CsNaClI (space group R3m)
functional: PBE
wavenumber of the lowest-lying optical phonon at the Brillouin zone centre (negative if imaginary): 43.52 cm^-1
average high-frequency dielectric constant: 2.804
zero-frequency electronic refractive index (directional average): 1.675
birefringence n∥ − n⊥ relative to the optic axis: 0.010